{"compound": "Ni–CH3N(CH3)CHCH(CH3)O bond cleavage, Ni(CH3N(CH3)CHCH(CH3)O)* → Ni* + CH3N(CH3)CHCH(CH3)O*, on Ni/Si-terminated NiSi (111)", "method": "r2SCAN+rVV10//rev-vdW-DF2", "remark": "the same calculation in rev-vdW-DF2 missed its lab check", "activation barrier from the adsorbed reactant [eV]": 0.84}
{"compound": "SrTiO3–CaTiO3 perovskite superlattice with (001) orientation", "system": "1 and 1 cation planes in turn, stress-free, space group Pmc21, pseudocubic axes a ≤ b", "method": "LDA", "remark": "not checked against measurements; omits the quantum motion that keeps real SrTiO3 non-polar", "mean polar displacement of Ti along a [Å]": 0.048, "mean polar displacement of Ti along b [Å]": 0.048, "mean polar displacement of Ti along c [Å]": 0.000}
{"compound": "Pt(111) with one top-layer Pt atom replaced by Mg", "method": "rev-vdW-DF2", "height of Mg above the clean surface's top atoms [Å]": 0.22, "displacement of Mg from the lattice site [Å]": 0.22, "distance from Mg to the nearest Pt [Å]": 2.81, "Bader charge of Mg [e]": 1.54, "largest displacement of a host atom [Å]": 0.07}
{"compound": "EtOH adsorbed on bare NiAl(110)", "system": "non-dissociative adsorption, θ = 1.08 nm⁻²", "method": "rev-vdW-DF2", "shortest bond from adsorbate O to surface Al [Å]": 2.01}
{"compound": "reaction Ti(CH3CH(CH3)OH)(CH3CH(CH3)O)N* → Ti(CH3CH(CH3)O)N* + CH3CH(CH3)OH* on N/Ti-terminated TiN(100)", "method": "rev-vdW-DF2", "remark": "this method missed its lab check; the top lies below the separated reactants or products", "activation barrier from the adsorbed reactant [eV]": 0.75}
{"compound": "(2×1) Si(100) with one fluorine atom chemisorbed on each atom of the surface dimers", "system": "etch step (*Si)2(*SiF)SiF + HF(g) → (*Si)2SiF2 + *SiHF (HF breaking the Si-Si dimer bond; doped with P; P in place of a subsurface Si, two bonds from the site), computational cell spanning 1.18 nm² in the surface plane", "method": "rev-vdW-DF2//r2SCAN+rVV10", "remark": "r2SCAN+rVV10 missed its lab check on barriers; a state is metallic, and so sensitive to the k-mesh; for very heavy doping, and the dopant's effect is uncertain by about 0.1 eV", "activation barrier (from the adsorbed state) [eV]": 1.44, "transition-state energy (relative to the separated reactants) [eV]": 1.09, "reverse barrier [eV]": 2.43}
{"compound": "a-InGaZnO (In:Ga:Zn = 10:1:1)", "system": "6 Zn atoms, quenched structure 4, no defects", "method": "r²SCAN", "remark": "not checked against measurements; a learned potential made the glass", "standard deviation over atoms of the initial-state Zn 1s shift [eV]": 0.19, "lowest initial-state Zn 1s binding-energy shift (relative to their mean) [eV]": -0.27, "highest initial-state Zn 1s binding-energy shift (relative to their mean) [eV]": 0.28}
{"compound": "CCOH adsorbed on the Ru(10-11) surface", "method": "rev-vdW-DF2", "net Bader charge on the adsorbate [e]": -0.64, "work function change on adsorption (one adsorbate per 0.93 nm²) [eV]": -0.19, "highest harmonic wavenumber of the adsorbate [cm-1]": 3578}